When vacancy-mediated sodium diffusion in CuAl2 (space group I4/mcm) (substituting for Al, as a complex with a vacant Al site) is calculated with PBEsol on r2SCAN geometries (remark: not checked against measurements; an upper bound; activation energies built on it missed their lab check), the migration barrier (within the (110) plane) is 1.45 eV, the upper bound on the migration barrier (in all three dimensions) is 1.77 eV and the top of the highest hop in which the guest moves (above the lowest guest-vacancy pair) is 0.96 eV.